Simulation summary

graphite (0001) substrate, one impact of a neutral 5 eV Ar atom, projectile launched 45° from the normal, aimed to miss one top-layer carbon atom by 1.90 Å and another by 0.92 Å, 0 K substrate, depths taken from the highest host atom, negative above it by r2SCAN molecular dynamics (remark: one trajectory, not a mean) -> depth coordinate of the projectile at time 80.6 fs -2.21 Å, depth coordinate of the projectile at time 98.8 fs -2.50 Å, depth coordinate of the projectile at time 117 fs -2.83 Å, depth coordinate of the projectile at time 135.2 fs -3.17 Å, depth coordinate of the projectile at time 153.3 fs -3.52 Å